{"compound": "Re_2/β-Si3N4(10-10) with surface NH2 and NH densities of 4.5 and 4.5 nm⁻², respectively", "system": "most favorable stacked or standing-up configuration", "method": "r2SCAN+rVV10", "remark": "may include a change of the surface itself", "shortest intracluster Re–Re distance [Å]": 2.09, "shortest distance to a surface N atom [Å]": 2.26, "Bader charge transfer from the cluster to the support (positive when the cluster loses electrons) [e]": -0.04, "cluster-projected net spin moment, Hirshfeld scheme [μ_B]": 1.9, "cluster–substrate binding energy excluding the relaxation of the detached cluster (positive = bound) [eV]": 2.18}
{"compound": "free-standing HfO2 slab (parent phase: tetragonal P42/nmc, orientation: (101), cation layers: 6)", "system": "indexed on a 3.6 × 3.6 × 5.2 Å cell, clean, co-doped with 1 Nb for Hf and 1 N for O per 45 Å² cell in the second cation layer", "method": "r2SCAN+rVV10", "remark": "not checked against measurements; the doped film is only metastable", "mean change on doping in the bond vectors of cation layer 1, counted from the face near the dopants [Å]": 0.27, "mean change on doping in the bond vectors of cation layer 2, counted from the face near the dopants [Å]": 0.16, "mean change on doping in the bond vectors of cation layer 3, counted from the face near the dopants [Å]": 0.09, "mean change on doping in the bond vectors of cation layer 4, counted from the face near the dopants [Å]": 0.04, "mean change on doping in the bond vectors of cation layer 5, counted from the face near the dopants [Å]": 0.02, "mean change on doping in the bond vectors of cation layer 6, counted from the face near the dopants [Å]": 0.01}
{"compound": "Cu diffusion along the coincidence interface of Ru(0001) with N-terminated wurtzite AlN(000-1)", "system": "4:3 supercell match, relative rotation 30°, with the strain (0.5% and 0.5%) applied to AlN", "method": "r2SCAN", "remark": "this method missed its lab check; an idealized interface", "energy difference between substitutional Cu and the most stable state of Cu there [eV]": 0.00, "E(Cu_Ru + V_Ru pair) − E(most stable Cu state there) [eV]": 0.74}
{"compound": "ordered Hf0.5Zr0.5O2", "space_group": "Pc, monoclinic", "system": "fluorine-nitrogen pair (F_O–N_O), polar orthorhombic phase, Hf and Zr in alternate (001) planes, charge -1, spin 1/2, on the O site with 1 Hf and 2 Zr at a mean 2.11 Å and the O site with 2 Hf and 2 Zr at a mean 2.19 Å, about C1 symmetry, nucleus: Zr with 7 O at 2.08 to 2.21 Å, 3.31 Å from the atom with the most spin", "method": "PBEsol on HSE06 geometries", "Voronoi atomic spin population ρ [electrons]": 0.130}
{"compound": "initially clean Nb(110) after adsorption of 4.3 S atoms per nm²", "system": "0.92 nm^2 surface supercell", "method": "r2SCAN+rVV10", "avg. Bader partial charge, added S on 4 Nb [e]": -1.07, "mean S-Nb bond distance for added S coordinated to 4 Nb [Å]": 2.598}
{"compound": "α-cristobalite SiO2(101) slab with 4.9 single Si–OH groups per square nanometer of surface", "system": "reaction O-NbF4* + H2O → O-NbF3(OH)* + HF (co-reactant's ligand exchange; following O-H* + NbF5 → O-NbF4* + HF; the grafted Nb is bonded to one O and one OH of the surface), slab area 1.63 nm² per cell", "method": "HSE06-D3(BJ)//r2SCAN+rVV10", "remark": "not checked against measurements", "reactant adsorption energy (negative if bound) [eV]": -0.89, "reaction energy from separated reactants to separated products [eV]": 0.41, "E_rxn at the preferred site among those considered (non-interacting reactants to non-interacting products) [eV]": 0.18, "reaction energy ΔE_r before product desorption, referenced to the separated reactants [eV]": -0.06, "gaseous product desorption energy [eV]": 0.47}
{"compound": "bare alpha-Al2O3 (0001)", "system": "surface O atom (bonded to 2 Al, and to B of the adsorbate; 0.3 Å above the adsorbate-free surface's top heavy atom) beside the adsorbed product of the step BCl3 → BCl2* + Cl*, 0.73 nm⁻² coverage", "method": "r2SCAN ΔSCF on r2SCAN+rVV10 geometries", "remark": "its lab check passed, but had no case like this; the product may have lower forms", "O 1s core ionization energy (relative to the vacuum level of the surface with no adsorbate, calibrated using one experimental peak) [eV]": 538.61, "XPS chemical shift of O 1s from the substrate component [eV]": 3.28, "O 1s CLS in the initial-state approximation, relative to the substrate peak [eV]": 2.96, "final-state (screening) contribution to the O 1s binding energy shift from the substrate line [eV]": 0.32}
{"compound": "α-GaN", "system": "fluorine-magnesium pair (F_N–Mg_Ga), global-minimum configuration found for each charge state", "method": "HSE06", "remark": "not checked against measurements", "hydrostatic strain-induced shift in formation energy for charge state q = -1 at ΔV/V = -1.5%, with E_F at the valence band maximum [meV]": 136, "hydrostatic strain-induced shift in formation energy for charge state q = -1 at ΔV/V = +1.5%, with E_F at the valence band maximum [meV]": -141, "change in defect formation energy at -2% biaxial strain in the (001) plane for charge state -1, with the Fermi level at the VBM [meV]": 3, "formation enthalpy change of the defect in charge state -1 with uniaxial loading along [100] to -1% strain, preferred orientation, Fermi energy at the valence-band edge [meV]": -94, "formation enthalpy change of the defect in charge state -1 with uniaxial loading along [100] to +1% strain, preferred orientation, Fermi energy at the valence-band edge [meV]": -94}
{"compound": "SiHCl3(ads) → SiHCl2(ads) + Cl(ads) on Si-terminated CoSi2(111), iPr-dad-precovered at 0.7 nm⁻²", "system": "1.49 nm² cell, iPr-dad: 1,4-diisopropyl-1,4-diazabutadiene", "method": "harmonic transition-state theory on optB88-vdW//rev-vdW-DF2", "remark": "the same calculation in rev-vdW-DF2 missed its lab check on clean surfaces' barriers", "log10 k_f(200 °C) in s⁻¹": 4.1, "log10 k_f(300 °C) in s⁻¹": 5.5, "log10 k_f(400 °C) in s⁻¹": 6.4, "log10(k_rev/s⁻¹) at 300 °C, per site at unit coverages": -1.8, "decadic logarithm of the reactive sticking coefficient at 300 °C in the absence of blocking by the layer": -5.1}
{"compound": "the reaction SiH(CH3)3* → Si(CH3)3* + H* on Mo(110) precovered with 10.7 Si per nm²", "system": "1.12 nm² cell", "method": "RPBE//rev-vdW-DF2", "remark": "the reactant is unbound in this method, so this means little", "activation barrier relative to the adsorbed reactant [eV]": 0.29}
{"compound": "Ca and Si co-doped wurtzite GaN (8.33% and 8.33% of cation sites, respectively)", "system": "(0001) film under -2% biaxial strain, one quasirandom Ga40Ca4Si4N48 supercell, lowest of the unconstrained polarization-reversal paths found, 48 f.u. reversed", "method": "r2SCAN+rVV10", "average volume per cation in the transition-state structure [Å³]": 23.10, "ratio of lattice constants c/a at the transition state": 1.728, "calculated band gap E_g (at the transition state) [eV]": 2.02}
{"compound": "amorphous InGaZnO4 with 6.9 OH groups/nm²", "system": "surface Ga atom (bonded to 5 O; 4.4 Å below the adsorbate-free surface's top heavy atom) beside intact adsorbed Pt(MeCp)Me3, 0.86 nm⁻² coverage", "method": "r2SCAN ΔSCF on r2SCAN+rVV10 geometries", "remark": "its lab check passed, but had no case like this; one small patch, and a learned potential made the glass; the surface is metastable, as it has a lower form; partly dissociated, with a bond stretched by over 18%; a bond of the surface opens", "XPS chemical shift of Ga 2p3/2 from the substrate component [eV]": 0.30, "Ga 2p3/2 CLS in the initial-state approximation, relative to the substrate peak [eV]": 0.16, "final-state (screening) contribution to the Ga 2p3/2 binding energy shift from the substrate line [eV]": 0.14}
{"compound": "wurtzite Al0.67Sc0.33N(0001) film sandwiched between Ti-terminated TiN(111) electrodes under short-circuit conditions", "system": "8 cation planes thick, ordered alloy with zigzag chains of the rarer cation, rock-salt TiN strained to fit the film, abrupt single-domain model, with Sc in place of all the outermost cations at its top interface, polarized away from the top interface, planes counted from the interface that the polarization points away from", "method": "r2SCAN+rVV10", "remark": "not checked against measurements; the electrode is strained by up to 5.6%", "mean QTAIM charge of the cations in cation plane 1 [e]": 1.71, "mean QTAIM charge of the cations in cation plane 2 [e]": 2.18, "mean QTAIM charge of the cations in cation plane 3 [e]": 2.22, "mean QTAIM charge of the cations in cation plane 4 [e]": 2.23, "mean QTAIM charge of the cations in cation plane 5 [e]": 2.23, "mean QTAIM charge of the cations in cation plane 6 [e]": 2.22}
{"compound": "first intermediate in the aqueous cleavage of the Si-Si bond of SiH3-SiH3 (a cluster model of silicon) by OH⁻", "system": "no further explicit waters, etchant at 1 mol/L, associative path; at this point: adduct", "method": "B3LYP-D4/C-PCM", "length of the Si–Si bond to the leaving group [Å]": 2.565, "Si–O distance to the incoming group [Å]": 1.802, "angle between the newly bound group and the leaving group at the reaction center [degrees]": 177}
{"compound": "amorphous multicomponent oxide with In, Ga and Zn cations in a mole ratio of 5:1:3", "system": "Zn atom (neighbours O at 1.96, 1.96 and 1.98 Å; H at 1.62 Å; nearest metal Zn at 2.69 Å; 1.62 Å from the defect) at an O vacancy holding one H (charge +1; as H on metal; the missing O was bonded to 3 In and 1 Zn; nearest metals Zn at 1.9 Å, In at 2.1 Å, In at 2.2 Å, In at 2.8 Å and Zn at 3.0 Å)", "method": "r2SCAN ΔSCF", "remark": "not checked against measurements; a learned potential made the glass; without the cell's charged background, about 0.2 eV higher per unit of positive charge", "Zn 2p core-level shift (CLS) from the mean Zn binding energy in the pristine film [eV]": 0.41}
{"compound": "amorphous In-Ga-Zn oxide (In:Ga:Zn = 1:4:1)", "system": "Ga atom (bonded to 4 O at 1.80 to 1.90 Å) (the higher in coupling of 2 such), defect-free, quenched sample 8", "method": "r2SCAN", "remark": "such values missed their lab check; a learned potential made the glass", "quadrupole interaction constant C_Q of the ⁷¹Ga nucleus [MHz]": 25.4, "EFG asymmetry parameter η": 0.23}
{"compound": "PbZrO3", "space_group": "Pbam", "system": "Mn on Zr's site", "method": "r2SCAN", "Mn site-projected magnetic moment inside the PAW augmentation sphere, defect charge -1 [μ_B]": 3.71, "Mn site-projected magnetic moment inside the PAW augmentation sphere, defect charge -2 [μ_B]": 4.49}
{"compound": "the aqueous cleavage of the Si-O bond of Si(OH)3-OAl(OH)3⁻ (a cluster model of a silicate of Al) by F⁻", "system": "3 further explicit waters, etchant at 1 mol/L, associative path", "method": "ωB97M-V/SMD//B3LYP-D4", "remark": "this method missed its lab check; continuum solvation is poor at so high a charge; the metal has fewer neighbors than in many solids, so may react far more easily than its film; the metal may hold too few waters; forms with a further bridge, which can be much lower, were left out", "activation free energy at 25 °C (largest rise from the reactants or any earlier minimum) [kJ mol⁻¹]": 89.9, "log10(k_Eyring/s⁻¹) per bond at 25 °C with 1 mol/L etchant": -3.0}
{"compound": "monoclinic Ga2O3", "system": "iron-zirconium pair (Fe_Ga–Zr_Ga), charge +1, spin 5/2, on the Ga site with 6 O at a mean 2.00 Å and the Ga site with 6 O at a mean 2.00 Å, about C1 symmetry, nucleus: O with 1 Ga at 1.85 Å, 1 Fe at 2.01 Å and 1 Zr at 2.01 Å, 2.01 Å from the atom with the most spin", "method": "DD-PBE0 on HSE06 geometries", "isotropic hyperfine parameter a for ¹⁷O [MHz]": -12.0, "¹⁷O anisotropic hfi parameter (A∥ − a)/2 [MHz]": -2.17, "C_Q(¹⁷O) [MHz]": -3.74, "Voronoi atomic spin population ρ [electrons]": 0.101}
{"compound": "layered hexagonal ZnO with Sn donors on 2.08% of the cation sublattice and compensating metal-site vacancies on 2.08% of it, flat layers imposed", "system": "zero external stress, random alloy modelled by one Zn46SnO48 SQS", "method": "r2SCAN", "remark": "not checked against measurements", "a-axis lattice constant [Å]": 3.417, "cell parameter c [Å]": 4.501}
{"compound": "amorphous Ga-Zn-O with Ga:Zn = 5:1", "system": "O atom (neighbours Ga at 1.84 Å (which has 4 O), Ga at 1.93 Å (5 O), Zn at 1.97 Å (4 O)), non-defective cell, melt-quench realization 4, spectrum broadened by 1 eV, photon energies calibrated using the experimental ZnO peak", "method": "LAK with a full core hole on r2SCAN geometries", "remark": "such values missed their lab check; a learned potential made the glass", "O K-edge XAS peak position (5th of 5 peaks) [eV]": 545.3}
{"compound": "amorphous In-Zn-O with In:Zn = 2:1", "system": "O atom (bonded to 4 Zn; 3.57 Å from the defect) at interstitial H (charge -1; as a hydroxyl; nearest metals Zn at 2.4 Å, Zn at 2.5 Å, Zn at 2.5 Å, Zn at 2.6 Å and In at 3.0 Å)", "method": "HSE06 on r2SCAN geometries", "remark": "such values missed their lab check; a learned potential made the glass; it may ionize in a larger cell; metals trap two of the electrons, and in HSE06 such forms are almost never as stable as charge +1", "C_Q(¹⁷O) [MHz]": 1.04}
{"compound": "rutile GeO2", "system": "iridium replacing germanium, global-minimum configuration found for each charge state", "method": "HSE06", "remark": "not checked against measurements", "charge-state transition level (+/0) referenced to the VBM [eV]": 1.45, "pressure derivative of the (+1/0) level position above the valence-band maximum [meV/GPa]": 1, "rate of change with pressure of E_C − E_T for the (+1/0) level [meV/GPa]": 52}
{"compound": "4H-SiC", "system": "chlorine-hydrogen pair (Cl_C–H_i), C site with quasi-cubic stacking, spin magnetic moments of 1 μB in the +1 charge state and 0 μB in the 0 charge state, with the 0 state in a metastable atomic configuration", "method": "DD-r2SCAN", "remark": "depends on the cell's size; such values missed their lab check", "E_em^vert (e⁻ capture, initial q = +1) [eV]": 0.25, "vertical optical transition energy for electron ionization at q = 0 [eV]": 1.15, "E_em^vert (h⁺ capture, initial q = 0) [eV]": 2.35, "vertical optical ionization energy, hole to the valence band, initial charge state +1 [eV]": 3.26}
{"compound": "amorphous SiO2 with one OH group per six Si atoms (Si36O75H6 model)", "system": "reaction Si-OH + CH3OH → Si-OCH3 + H2O of one molecule with one Si-OH bond, at a 1.61 Å scissile bond chosen as representative, where the attacked silicon has 4 O ligands and the leaving oxygen binds 1 H and 1 Si at 123° to the bond", "method": "rev-vdW-DF2 on r2SCAN+rVV10 geometries", "remark": "barely checked against measurements; the glass is a bond-switching model; other bonds change too; probably about 0.2 eV too low, to judge by coupled cluster on molecules; includes the molecule's move from another atom, where it may react more easily", "activation energy E_a from the lowest-energy pre-reaction state at the bond [eV]": 1.66}
{"compound": "amorphous In-Zn-O with In:Zn = 5:1", "system": "O atom (bonded to 3 In and 1 Zn at 1.97 to 2.39 Å), quenched sample no. 3, free of defects", "method": "r2SCAN", "remark": "such values missed their lab check; a learned potential made the glass", "C_Q(¹⁷O) [MHz]": -2.33, "EFG asymmetry parameter η": 0.30}
{"compound": "MoBr3 adsorbed on Si-terminated hexagonal MoSi2(10-11)", "method": "r2SCAN+rVV10//rev-vdW-DF2", "remark": "the same calculation in rev-vdW-DF2 missed its lab check on binding energies; the surface itself rearranges; some starts fell apart, so it may be short-lived", "adsorption free energy in the harmonic approximation at 200 °C and 10 Pa [eV]": -2.45, "adsorption free energy in the harmonic approximation at 300 °C and 10 Pa [eV]": -2.15, "adsorption free energy in the harmonic approximation at 400 °C and 10 Pa [eV]": -1.85}
{"compound": "Ru2Al3", "space_group": "I4/mmm, tetragonal", "system": "N at a vacancy of Ru near Ru on Al's site, replacing one 2a Al atom", "method": "r2SCAN", "point-defect relaxation volume from a 245-site supercell calculation [Å³]": 2.9, "shortest defect–Al distance [Å]": 1.82}
{"compound": "single W adatom on Ru(0001) with Ag in a quarter of its top layer", "method": "PBEsol", "remark": "the same calculation in r2SCAN+rVV10 missed its lab check on metal adatoms; the added element's arrangement is assumed", "ΔE_ads from the free atom (negative = exothermic) [eV]": -7.989}
{"compound": "aminated monoclinic HfO2(001), with 3.8 bridging NH2 and 3.8 bridging OH per nm²", "system": "band of the wag of NH2 bonded to two Hf (mixed with the Mo-O stretch of O bonded to Hf and Mo; one mode per cell) at the reacting site after the step N-H* + MoO2Cl2 → N-MoO2Cl* + HCl, 1.1 nm² cell", "method": "r2SCAN+rVV10", "remark": "not checked against measurements; the product may have lower forms", "infrared band strength per cell for out-of-plane polarisation [km/mol]": 21}
{"compound": "surface reaction CH3CHO_ads → CH3CO_ads + H_ads on RuAl(110), Al/Ru termination", "method": "rev-vdW-DF2", "remark": "this method missed its lab check", "activation barrier relative to the adsorbed reactant [eV]": 0.00, "apparent activation energy relative to the gas-phase reactant [eV]": -1.54}
{"compound": "the reaction PF* → F* + P* on Pt(111)", "method": "harmonic transition-state theory on r2SCAN+rVV10//rev-vdW-DF2", "remark": "the same calculation in rev-vdW-DF2 missed its lab check on barriers", "log10 k_f(200 °C) in s⁻¹": -3.4, "log10 k_f(300 °C) in s⁻¹": -0.5, "log10 k_f(400 °C) in s⁻¹": 1.5, "log10(k_rev/s⁻¹) at 300 °C, per site at unit coverages": 10.1}